Simulation summary

formula  space group  theory  remark  ΔE_mix vs. R3 ScBi2InO6 and R3 ScSb2InO6 [meV/atom]
ScBiSbInO6  R3  HSE06 hybrid DFT  doubtful: it includes the strain energy of another functional's geometry  13.86